Computed values

Calculations on rhombohedral BiSbS₃ (No. 160) with GW (G₀W₀@PBE) yield a calculated smallest direct gap of 0.711 eV.
With DFT (r2SCAN), we obtain for Zr₂InC MAX phase (biaxially strained by -1% in the (0001) plane) an atomic volume of 18.1 Å³/atom.
Calculations on rhombohedral Y₄AgHg₂In (No. 166) (+3.38% shear, axes [0001] and [11-20]) with r2SCAN+D3(BJ)-ATM yield a D(E) averaged from about 0.2 eV below to about 0.2 eV above EF of 0.743 states/eV per atom.
With DFT-PBEsol, we obtain for monoclinic Al₄P₂AsSb (No. 8) an E_form of -0.38 eV atom⁻¹.
With DFT (LDA), we obtain for hexagonal ZrCo₆Ge₃Si₃ (No. 187) (biaxially strained by +1.6% in the (0001) plane) (remark: doubtful: the average over energy may be far from the value at the Fermi level itself, and can even change the other way) a D(E) averaged from about 0.4 eV below to about 0.4 eV above EF of 0.709 states/eV per atom.
With DFT (LDA), we obtain for NbBi (I41md) an E_form of 0.28 eV atom⁻¹.
Calculations on cubic CaCr₃Mn₄O₁₂ (No. 204) with PBE+U yield an atomic volume of 10.5 Å³/atom.
With PET-OMAD-S (machine-learned potential), we obtain for tetragonal Sn₂CGe (No. 115) (remark: without LO-TO splitting) a highest Γ-point phonon frequency of 487 1/cm.
With DFT-PBEsol, we obtain for rhombohedral MgFeO₃ (No. 148) an E_form of -1.84 eV atom⁻¹.
With WC, we obtain for tetragonal La₂CoNbS₆ (No. 123) (remark: doubtful) a total magnetic moment per atom of 0.05 Bohr magnetons per atom.
With GFN1-xTB (tight binding), we obtain for trigonal Bi₅SbSe₆ (No. 156) (+2.25% shear, axes [1-100] and [0001]) an E(ε) − E(0) of 0.742 meV atom⁻¹ and a tangential stress of 0.542 GPa.
Calculations on ScV4Cu3O12 (C2/m) with DFT (r2SCAN) yield a max. atomic spin moment ms of 1.140 Bohr magnetons.